RPBE run on the Σ11 (113)[1-10] symmetric tilt grain boundary in fcc Cu (remark: the same calculation in r2SCAN missed its lab check) finished: E_GB = 0.282 J m-2
r2SCAN ΔSCF run on α-Al2O3 in R-3c, Hf on Al's site, charge +1, atom: Al with 6 O at 1.83 to 2.02 Å, 2.8 Å from the defect (remark: such values missed their lab check, which had only other elements) finished: ΔBE(Al 2p) vs. defect-free bulk = 0.53 eV, initial-state component of the aluminum 2p XPS chemical shift, referenced to the defect-free host = 0.55 eV, screening contribution to the Al 2p binding-energy shift with respect to the pristine crystal = -0.02 eV
hybrid DFT (HSE06) run on wurtzite AlN in P63mc, vacancy of N next to interstitial H, charge -1, spin 1/2, about C1 symmetry, nucleus: N with 4 Al at 1.87 to 1.90 Å, 1.9 Å from the atom with the most spin finished: isotropic hyperfine parameter A_iso of ¹⁴N = 25.8 MHz, dipolar hyperfine coupling T of ¹⁴N (A∥ = A_iso + 2T) = 2.53 MHz, ¹⁴N NQCC = -0.14 MHz, nuclear quadrupole coupling asymmetry η = 0.64, spin-up minus spin-down electron count in the atom's Voronoi cell = 0.058 electrons, N_s↑ − N_s↓ in the atom's PAW sphere = 0.009 electrons
r2SCAN on r2SCAN+rVV10 geometries run on OH-terminated α-cristobalite SiO2(101) bearing 4.9 single Si–OH groups per square nanometer, surface O atom (bonded to Si, and to Mo of the adsorbate; 0.4 Å below the adsorbate-free surface's top heavy atom) beside the adsorbed product of the step O-H* + MoCl5 → O-MoCl4* + HCl, surface coverage 0.61 nm⁻² (remark: the product may have lower forms) finished: ground-state QTAIM charge of O = -1.21 e, Bader charge of O with the core hole (hole charge included) = -0.77 e
r2SCAN on r2SCAN+rVV10 geometries run on clean RuAl(110) surface, surface Al atom (bonded to 6 Ru and 3 Al, and to C and Ru of the adsorbate; level with the adsorbate-free surface's top heavy atom) beside intact adsorbed tricarbonyl(1,3-cyclohexadiene)ruthenium, surface coverage 1.00 nm⁻² finished: ground-state QTAIM charge of Al = 1.92 e, Bader charge of Al with the core hole (hole charge included) = 0.54 e
binary-encounter-Bethe (BEB) theory on Hartree-Fock orbitals with an ωB97M-V threshold run on gaseous MoO2Br2, name: dibromodioxomolybdenum (remark: not checked against measurements; Hartree-Fock's electronic state may differ from DFT's) finished: maximum of the total ionization cross section σ_ion(E) for electron collisions = 12.8 Å², E(σ_max) for electron-impact ionization = 78 eV
harmonic transition-state theory on r2SCAN+rVV10//rev-vdW-DF2 run on reaction Ti(N(CH3)2)2Cl* → Ti(N(CH3)2)Cl* + N(CH3)2* on Al-terminated Al3Ti(110) (remark: the same calculation in rev-vdW-DF2 missed its lab check on barriers; may include the slab's own magnetism) finished: log10 of the rate constant of the forward reaction in s⁻¹ at 200 °C = 4.2, log10 of the rate constant of the forward reaction in s⁻¹ at 300 °C = 5.7, log10 of the rate constant of the forward reaction in s⁻¹ at 400 °C = 6.8
PW6B95-D3(BJ)//ωB97X-D3(BJ) run on the reactant complex of the gas-phase abstraction WO2Cl2 + SiH3 → WO2Cl + SiH3Cl, doublet (remark: not checked against measurements; strong spin-orbit coupling is left out) finished: enthalpy relative to the separated reactants at 298 K = -33.2 kJ mol⁻¹
DFT (r2SCAN) run on Co at the (20-21)[1-210] symmetric tilt grain boundary in hcp Ru, substituting for Ru 1.3 Å from the boundary plane, one solute atom per 0.72 nm² (remark: this method missed its lab check) finished: segregation energy from substitutional solution in bulk ruthenium (negative when the solute is bound) = -0.22 eV
DFT (r2SCAN) run on InGaZnO4 (amorphous), O atom (bonded to 2 In, 1 Ga and 1 Zn; 3.39 Å from the defect) (the higher in shift of 2 such) at an O vacancy (charge 0; the missing O was bonded to 1 In, 1 Ga and 2 Zn; nearest metals In at 1.7 Å, Zn at 1.9 Å, Zn at 2.1 Å, Ga at 2.6 Å and In at 3.3 Å) (remark: not checked against measurements; a learned potential made the glass; with the core hole its sign may differ) finished: initial-state O 1s binding energy relative to the average for oxygen in the defect-free film = 0.20 eV, defect-induced initial-state shift in the O 1s binding energy of the same atom = 0.04 eV
r2SCAN+rVV10//rev-vdW-DF2 run on CO on Ir(111) with 5.8 preadsorbed O atoms per nm², surface cell area 1.03 nm² (remark: the same calculation in rev-vdW-DF2 missed its lab check on clean surfaces) finished: adsorption energy E_ads (negative = bound) = -2.36 eV, change in adsorption energy relative to the clean surface (positive = weaker binding) = 0.06 eV
HSE06 on r2SCAN geometries run on amorphous oxide with a metal composition of In:Ga:Zn = 2:1:1, O atom (bonded to 3 In and 1 Zn at 2.02 to 2.52 Å), quenched, defect-free, sample ID 2 (remark: such values missed their lab check; a learned potential made the glass) finished: ¹⁷O quadrupole coupling C_Q (eQV_zz/h) = 3.44 MHz
one-shot HSE06 on r2SCAN+rVV10 orbitals and geometries run on a free-standing (101) film of 6 cation layers cut from tetragonal (P42/nmc) HfO2, indexed on a 3.6 × 3.6 × 5.2 Å cell, 1×2 cell, bare, doped with 1 Si for Hf per 89 Å² cell, dopants in the second cation layer (remark: not checked against measurements; the k-mesh can miss a band edge) finished: E_vac − E_VBM at the surface closest to the dopants = 7.97 eV, ionization potential on the side away from the dopants = 7.98 eV, E_vac − E_CBM at the surface near the dopants = 1.86 eV, electron affinity of the far surface = 1.87 eV, calculated band gap (counting any surface states) = 6.10 eV
scalar-relativistic r2SCAN run on two-atom system of uncharged C and Y in free space, lowest-energy state found, separate α and β spatial orbitals finished: net number of unpaired electrons at 1.5 Å = 1, net number of unpaired electrons at 1.6 Å = 1
ωB97X-D3(BJ) run on gaseous Ru(CO)3(OH2)⁺, doublet, cation of: aquatricarbonylruthenium finished: Hirshfeld atomic charge of Ru = 0.42 e, least positive Hirshfeld partial charge among the CO ligands = 0.06 e, maximum Hirshfeld partial charge among the CO ligands = 0.12 e, Hirshfeld charge on the aqua ligand = 0.27 e, integrated spin density on the Ru atom (Hirshfeld partitioning) = 0.98, Hirshfeld spin population per carbonyl ligand (minimum value) = 0.00
transition-state theory on optB88-vdW//r2SCAN+rVV10 run on clean tungsten (110) surface, reaction [S]* + SiH3(NiPr2) → NiPr2* + [S]SiH3 (SiH3(NiPr2) = (diisopropylamino)silane) at a full inhibitor layer of butanethiol (bound by BuSH → C4H9* + S* + ½ H2; 2.7 per nm²), 1.48 nm² slab cell, gas phase at 10 Pa (remark: not checked against measurements; from a constrained structure, not a true saddle; with estimated vibrations) finished: log10 of the forward rate constant from the adsorbed state (s⁻¹) at 250 °C = -28.1